Calculated properties

GeSiC (P1), neutral Si on the Ge site (site 1 of 4), supercell of 48 atoms
functional: r2SCAN+rVV10+SOC
density of states within about 0.4 eV of the Fermi energy: 0.134 states/eV per atom

Mg₂Rh₃In (Cmmm), neutral Mg on the Rh site (next to 4 In and 4 Mg), supercell of 54 atoms
functional: HISS
density of states within about 0.4 eV of the Fermi energy: 0.266 states/eV per atom

PtPd₂In (P4/mmm)
functional: DFT-PBEsol
density of states within about 0.4 eV of the Fermi energy: 0.764 states/eV per atom
Hill-averaged shear modulus GH: 58.22 GPa
E_Hill: 158.5 GPa
stiffness matrix element C11: 238.0 GPa
stiffness matrix element C12: 163.6 GPa
stiffness matrix element C13: 170.7 GPa

CaAuZn₂Ge (I4mm)
functional: DFT-HSE06
density of states within about 0.4 eV of the Fermi energy: 0.270 states/eV per atom

MoRu4Al3 (P4/mmm), neutral Mo vacancy, 32-atom cell
functional: DFT-PBEsol
density of states within about 0.4 eV of the Fermi energy: 0.652 states/eV per atom

Hf₅C₄N (C2/m), neutral Hf vacancy (next to 4 C and 2 N), supercell of 30 atoms
functional: r2SCAN+D3(BJ)-ATM
density of states within about 0.4 eV of the Fermi energy: 0.209 states/eV per atom

Ti₃Mo₂C₅ (C2/m)
functional: optB88-vdW
density of states within about 0.4 eV of the Fermi energy: 0.393 states/eV per atom

CdO (Fm-3m), Se substituting for Cd, 1 in 16
functional: AM05
density of states within about 0.4 eV of the Fermi energy: 0.070 states/eV per atom

AuNi₅Te₈ (I4̄m2), Co-on-Ni substitution (4-fold site), 1-in-10 replacement
functional: DFT-HSE06
density of states within about 0.4 eV of the Fermi energy: 0.457 states/eV per atom

Nb4SiC2P (P-6m2), As substituting for Si, 1 in 4
functional: DFT-PBEsol
density of states within about 0.4 eV of the Fermi energy: 0.338 states/eV per atom

RuI₃ (P3̄1m)
functional: rVV10
density of states within about 0.4 eV of the Fermi energy: 1.030 states/eV per atom
spin polarization near the Fermi level: -26.78 %
maximum local spin moment: 0.516 μB

WMo3Cu2Al10 (Cmmm), neutral Al vacancy (next to 6 Al, 2 Cu, 3 Mo and 1 W), 32-atom cell
functional: r2SCAN+SOC
density of states within about 0.4 eV of the Fermi energy: 0.423 states/eV per atom

D024 TiPd3 (P63/mmc), Au substituting for Pd (site 1 of 2), 8.33% Au
functional: WC
density of states within about 0.4 eV of the Fermi energy: 0.675 states/eV per atom

MnFe₂Pt₂Ni₅ (P4/mmm), Cu-on-Ni substitution (next to 4 Fe, 4 Ni and 4 Pt), 10% Cu-doped
functional: vdW-DF2
density of states within about 0.4 eV of the Fermi energy: 1.285 states/eV per atom
spin polarization near the Fermi level: -12.65 %
total spin moment ms of the cell: 15.93 μB
maximum local spin moment: 2.589 μB

LaAg₆Al₆ (C2/m)
functional: DFT-HSE06
density of states within about 0.4 eV of the Fermi energy: 0.257 states/eV per atom

TiHf₅NbC₇ (Cm)
functional: r2SCAN+D3(BJ)
density of states within about 0.4 eV of the Fermi energy: 0.183 states/eV per atom

TiSi₂ (P3₂12), Ni-on-Ti substitution, 1-in-9 replacement
functional: r2SCAN+rVV10
density of states within about 0.4 eV of the Fermi energy: 0.376 states/eV per atom

BaAu₂Ga₂ (I4/mmm), Ag-on-Au substitution, 1-in-10 replacement
functional: DFT-PBEsol
density of states within about 0.4 eV of the Fermi energy: 0.533 states/eV per atom

Nb₂Mn₃Pt (R3̄m), Zn-on-Pt substitution, 1-in-4 replacement
functional: DFT-HSE06
density of states within about 0.4 eV of the Fermi energy: 0.629 states/eV per atom

Co2AgCu2Al5 (Cm), neutral Cu interstitial, 30-atom cell
functional: r2SCAN+SOC
remark: doubtful: the average over energy may be far from the value at the Fermi level itself, and can even change the other way
density of states within about 0.4 eV of the Fermi energy: 0.363 states/eV per atom

Ti₃Cu₄Si₂ (P6̄2m)
functional: DFT (LDA)
density of states within about 0.4 eV of the Fermi energy: 0.530 states/eV per atom

NbRu₅NiAl₅ (I4̄m2), neutral Al vacancy (site 2 of 3), supercell of 24 atoms
functional: DFT-PBEsol
density of states within about 0.4 eV of the Fermi energy: 0.614 states/eV per atom

V₃Mo₃B₄ (C2), Cr-on-vanadium substitution (6-fold site), 1-in-9 replacement
functional: DFT-r2SCAN
density of states within about 0.4 eV of the Fermi energy: 0.447 states/eV per atom

MnInSn (P4/mbm)
functional: DFT-r2SCAN
density of states within about 0.4 eV of the Fermi energy: 0.572 states/eV per atom
spin polarization near the Fermi level: -32.04 %
maximum local spin moment: 3.026 μB

RuGa2Al6 (P31m), neutral Ga vacancy, 27-atom cell
functional: r2SCAN-L
density of states within about 0.4 eV of the Fermi energy: 0.349 states/eV per atom

La2AsSb (R-3m)
functional: DFT-r2SCAN
remark: doubtful: the average over energy may be far from the value at the Fermi level itself, and can even change the other way
density of states within about 0.4 eV of the Fermi energy: 0.123 states/eV per atom

IrCuAl₂ (Fm3̄m), Ga-on-Al substitution, 1-in-16 replacement
functional: DFT-r2SCAN
density of states within about 0.4 eV of the Fermi energy: 0.360 states/eV per atom

Ta₂NbC₃ (P3̄m1), neutral Nb vacancy, supercell of 48 atoms
functional: DFT-r2SCAN
density of states within about 0.4 eV of the Fermi energy: 0.294 states/eV per atom

BaPtPd₂Ga₄ (R3̄m), In-on-Ga substitution (13-fold site), 1-in-16 replacement
functional: r2SCAN+SOC
density of states within about 0.4 eV of the Fermi energy: 0.354 states/eV per atom

Ru₃Cu₈ (C2/m), Mn-on-Ru substitution (next to 11 Cu and 1 Ru), 1-in-9 replacement
functional: DFT-r2SCAN
density of states within about 0.4 eV of the Fermi energy: 0.760 states/eV per atom
spin polarization near the Fermi level: 5.92 %
total spin moment ms of the cell: 5.754 μB
maximum local spin moment: 3.913 μB

Ag₄Zn (C2/m)
functional: BEEF-vdW
density of states within about 0.4 eV of the Fermi energy: 0.272 states/eV per atom

Nb₄Co₃PtGe₄ (Pm)
functional: DFT-r2SCAN
density of states within about 0.4 eV of the Fermi energy: 0.552 states/eV per atom
mixing enthalpy with respect to Pnma NbCoGe and Pnma NbPtGe: 1.143 meV per atom